First-principles data

Formula; System; Method; Remark; Maxwell-averaged electron ionisation rate coefficient ⟨σv⟩ at Te = 2 eV [m³/s]; Maxwell-averaged electron ionisation rate coefficient ⟨σv⟩ at Te = 3 eV [m³/s]; Maxwell-averaged electron ionisation rate coefficient ⟨σv⟩ at Te = 5 eV [m³/s]; Maxwell-averaged electron ionisation rate coefficient ⟨σv⟩ at Te = 10 eV [m³/s]
gaseous WF5(OH); name: pentafluoro(hydroxo)tungsten; binary-encounter-Bethe (BEB) theory on Hartree-Fock orbitals with an ωB97M-V threshold; "not checked against measurements; Hartree-Fock's electronic state may differ from DFT's"; 1.2e-17; 2.3e-16; 3.3e-15; 3.2e-14
gaseous Ti(NH2)3; name: triamidotitanium; binary-encounter-Bethe (BEB) theory on Hartree-Fock orbitals with an ωB97M-V threshold; "not checked against measurements; Hartree-Fock's electronic state may differ from DFT's; may be too high, from the shift of the highest orbital"; 1.7e-15; 7.5e-15; 3.1e-14; 1.2e-13
gaseous RuH2(PF3)4; name: dihydridotetrakis(trifluorophosphine)ruthenium; binary-encounter-Bethe (BEB) theory on Hartree-Fock orbitals with an ωB97M-V threshold; "not checked against measurements; Hartree-Fock's electronic state may differ from DFT's"; 2.2e-16; 2.1e-15; 1.6e-14; 1.1e-13
gaseous SnHF; name: fluorohydridotin; binary-encounter-Bethe (BEB) theory on Hartree-Fock orbitals with an ωB97M-V threshold; not checked against measurements; 2.4e-16; 1.6e-15; 9.1e-15; 4.1e-14
gaseous ZnCp; name: (cyclopentadienyl)zinc; binary-encounter-Bethe (BEB) theory on Hartree-Fock orbitals with an ωB97M-V threshold; not checked against measurements; 9.5e-16; 5.3e-15; 2.6e-14; 1.1e-13
gaseous MoCpF; name: (cyclopentadienyl)fluoromolybdenum; binary-encounter-Bethe (BEB) theory on Hartree-Fock orbitals with an ωB97M-V threshold; "not checked against measurements; Hartree-Fock's electronic state may differ from DFT's"; 8.8e-16; 5e-15; 2.6e-14; 1.2e-13
gaseous Fe(allyl)2; name: bis(allyl)iron; binary-encounter-Bethe (BEB) theory on Hartree-Fock orbitals with an ωB97M-V threshold; "not checked against measurements; Hartree-Fock's electronic state may differ from DFT's"; 8.9e-16; 5.1e-15; 2.7e-14; 1.2e-13
gaseous SnMe2F2; name: difluorodimethyltin; binary-encounter-Bethe (BEB) theory on Hartree-Fock orbitals with an ωB97M-V threshold; not checked against measurements; 9e-17; 9.8e-16; 8.4e-15; 5.5e-14
gaseous ZrCl2(OiPr); name: dichloro(isopropoxo)zirconium; binary-encounter-Bethe (BEB) theory on Hartree-Fock orbitals with an ωB97M-V threshold; "not checked against measurements; Hartree-Fock's electronic state may differ from DFT's"; 5.8e-16; 3.9e-15; 2.5e-14; 1.3e-13
gaseous HfCp2; name: bis(cyclopentadienyl)hafnium; binary-encounter-Bethe (BEB) theory on Hartree-Fock orbitals with an ωB97M-V threshold; "not checked against measurements; Hartree-Fock's electronic state may differ from DFT's; a ground state's spin is unsure"; 3.8e-15; 1.6e-14; 6.2e-14; 2.4e-13
gaseous TaHF3; name: trifluorohydridotantalum; binary-encounter-Bethe (BEB) theory on Hartree-Fock orbitals with an ωB97M-V threshold; "not checked against measurements; Hartree-Fock's electronic state may differ from DFT's"; 1.4e-16; 9.4e-16; 6.1e-15; 3.6e-14
gaseous Se(CF3); name: (trifluoromethyl)selenium; binary-encounter-Bethe (BEB) theory on Hartree-Fock orbitals with an ωB97M-V threshold; not checked against measurements; 1.3e-16; 1.1e-15; 7.6e-15; 4.2e-14
gaseous Ir(NMe2)3; name: tris(dimethylamido)iridium; binary-encounter-Bethe (BEB) theory on Hartree-Fock orbitals with an ωB97M-V threshold; "not checked against measurements; Hartree-Fock's electronic state may differ from DFT's"; 1.5e-15; 8.6e-15; 4.5e-14; 2.1e-13
gaseous InMeBr2; name: dibromo(methyl)indium; binary-encounter-Bethe (BEB) theory on Hartree-Fock orbitals with an ωB97M-V threshold; not checked against measurements; 4e-16; 3.4e-15; 2.2e-14; 1.1e-13
gaseous Ca(O2CH)2; name: bis(formato)calcium; binary-encounter-Bethe (BEB) theory on Hartree-Fock orbitals with an ωB97M-V threshold; not checked against measurements; 1.3e-16; 1.3e-15; 1e-14; 6.2e-14
gaseous MoO; name: molybdenum monoxide; binary-encounter-Bethe (BEB) theory on Hartree-Fock orbitals with an ωB97M-V threshold; "not checked against measurements; Hartree-Fock's electronic state may differ from DFT's"; 5.8e-16; 3.1e-15; 1.4e-14; 5.7e-14
gaseous Mn(allyl); name: (allyl)manganese; binary-encounter-Bethe (BEB) theory on Hartree-Fock orbitals with an ωB97M-V threshold; "not checked against measurements; Hartree-Fock's electronic state may differ from DFT's"; 1.4e-15; 6.5e-15; 2.7e-14; 1e-13
gaseous MoO(OEt); name: ethoxooxomolybdenum; binary-encounter-Bethe (BEB) theory on Hartree-Fock orbitals with an ωB97M-V threshold; "not checked against measurements; Hartree-Fock's electronic state may differ from DFT's"; 4.1e-16; 2.6e-15; 1.6e-14; 8e-14
gaseous InMe2(OCH2CF3); name: dimethyl(2,2,2-trifluoroethoxo)indium; binary-encounter-Bethe (BEB) theory on Hartree-Fock orbitals with an ωB97M-V threshold; not checked against measurements; 2.5e-16; 2.2e-15; 1.6e-14; 9.4e-14
gaseous Si(vinyl)Cl2; name: dichloro(vinyl)silicon; binary-encounter-Bethe (BEB) theory on Hartree-Fock orbitals with an ωB97M-V threshold; not checked against measurements; 4.1e-16; 3e-15; 1.9e-14; 9.7e-14
gaseous ZrCl2(OH); name: dichloro(hydroxo)zirconium; binary-encounter-Bethe (BEB) theory on Hartree-Fock orbitals with an ωB97M-V threshold; "not checked against measurements; Hartree-Fock's electronic state may differ from DFT's"; 4.3e-16; 2.9e-15; 1.7e-14; 8.7e-14
gaseous TaF5; name: tantalum pentafluoride; binary-encounter-Bethe (BEB) theory on Hartree-Fock orbitals with an ωB97M-V threshold; "not checked against measurements; Hartree-Fock's electronic state may differ from DFT's"; 7.9e-18; 1.8e-16; 2.6e-15; 2.6e-14
gaseous SeO3; name: selenium trioxide; binary-encounter-Bethe (BEB) theory on Hartree-Fock orbitals with an ωB97M-V threshold; not checked against measurements; 4e-17; 5.1e-16; 4.8e-15; 3.3e-14
gaseous SiMe2(iBu); name: isobutyldimethylsilicon; binary-encounter-Bethe (BEB) theory on Hartree-Fock orbitals with an ωB97M-V threshold; not checked against measurements; 8.7e-16; 5e-15; 2.8e-14; 1.4e-13
gaseous HfCl4(AsH3); name: (arsine)tetrachlorohafnium; binary-encounter-Bethe (BEB) theory on Hartree-Fock orbitals with an ωB97M-V threshold; "not checked against measurements; Hartree-Fock's electronic state may differ from DFT's"; 3e-16; 3.2e-15; 2.4e-14; 1.4e-13
gaseous OsOCl4; name: tetrachlorooxoosmium; binary-encounter-Bethe (BEB) theory on Hartree-Fock orbitals with an ωB97M-V threshold; "not checked against measurements; its ionization threshold is unsure; Hartree-Fock's electronic state may differ from DFT's"; 2.2e-16; 2.3e-15; 1.8e-14; 1e-13
gaseous AsHMe2; name: dimethylarsine; binary-encounter-Bethe (BEB) theory on Hartree-Fock orbitals with an ωB97M-V threshold; not checked against measurements; 3.8e-16; 2.7e-15; 1.6e-14; 7.8e-14
gaseous IrCp(C4H6); name: (butadiene)(cyclopentadienyl)iridium; binary-encounter-Bethe (BEB) theory on Hartree-Fock orbitals with an ωB97M-V threshold; "not checked against measurements; Hartree-Fock's electronic state may differ from DFT's"; 1.3e-15; 8e-15; 4.3e-14; 2e-13
gaseous ZrCl(OH)3; name: chlorotrihydroxozirconium; binary-encounter-Bethe (BEB) theory on Hartree-Fock orbitals with an ωB97M-V threshold; "not checked against measurements; Hartree-Fock's electronic state may differ from DFT's"; 1.9e-16; 1.8e-15; 1.4e-14; 7.6e-14
gaseous GaMe3(NHMe2); name: (dimethylamine)trimethylgallium; binary-encounter-Bethe (BEB) theory on Hartree-Fock orbitals with an ωB97M-V threshold; not checked against measurements; 6.3e-16; 4.5e-15; 2.7e-14; 1.4e-13
gaseous BCl(AsH3); name: (arsine)chloroboron; binary-encounter-Bethe (BEB) theory on Hartree-Fock orbitals with an ωB97M-V threshold; not checked against measurements; 3.8e-16; 2.9e-15; 1.7e-14; 8.2e-14
gaseous ZrCl3Br; name: bromotrichlorozirconium; binary-encounter-Bethe (BEB) theory on Hartree-Fock orbitals with an ωB97M-V threshold; "not checked against measurements; Hartree-Fock's electronic state may differ from DFT's"; 2.5e-16; 2.6e-15; 2e-14; 1.1e-13